1. amorphous SiO2 with 4.1 OH per nm², band of the symmetric C-H stretch of CH3 bonded to C (the lower in wavenumber of 2 such; one mode per cell) at the reacting site before the step (O)2Hf(NEtMe)2* + H2O → (O)2Hf(NEtMe)(OH)* + HNEtMe (earlier: Hf(NEtMe)4 binds at O-H and loses NEtMe as HNEtMe, then the grafted group loses NEtMe as HNEtMe to another O-H), 1.5 nm² cell: PBEsol (remark: one small patch, and a learned potential made the glass) bond length averaged over the stretching bonds 1.108 Å
2. hydroxylated monoclinic HfO2(001), with 7.6 bridging OH per nm², band of the O-H stretch of OH bonded to two Hf and Mo (one mode per cell) at the reacting site before the step O-H* + O-MoO2Cl* → (O)2MoO2* + HCl (earlier: MoO2Cl2 binds at O-H and loses Cl as HCl), 1.1 nm² cell: r2SCAN+rVV10 bond length averaged over the stretching bonds 0.966 Å, Cartesian interatomic force constant along the bond 47.6 eV/Å²
3. a-InGaZnO$_4$ terminated by OH at an areal density of 6.9 nm⁻², band of the O-H stretch of OH bonded to Ga and In (one mode per cell) at the reacting site before the step O-H* + O-HfCl3* → (O)2HfCl2* + HCl (earlier: HfCl4 binds at O-H and loses Cl as HCl), slab model with a cell area of 1.2 nm²: PBEsol (remark: one small patch, and a learned potential made the glass) bond length averaged over the stretching bonds 0.975 Å
4. bare Ru(0001) surface, band of the symmetric Ru-C stretch of CH3 bonded to three Ru (3 modes per cell) at the reacting site after the step AlMe2* → AlMe* + Me* (earlier: AlMe3 monomer dissociates at its bond to Me), slab model with a cell area of 1.0 nm²: rev-vdW-DF2 (remark: one Me had left the Al atom beforehand, which the equation doesn't show; the product may have lower forms) bond length averaged over the stretching bonds 2.294 Å
5. hydroxylated α-Al$_2$O$_3$(0001) slab bearing 15.3 bridging OH per square nanometer of surface, band of the O-H stretch of weakly hydrogen-bonded OH bonded to two Al and Hf (2 modes per cell) at the reacting site before the step O-H* + (O)2HfCl2* → (O)3HfCl* + HCl (earlier: HfCl4 binds at O-H and loses Cl as HCl, then the grafted group loses Cl as HCl to another O-H), slab model with a cell area of 1.4 nm²: rev-vdW-DF2 bond length averaged over the stretching bonds 0.981 Å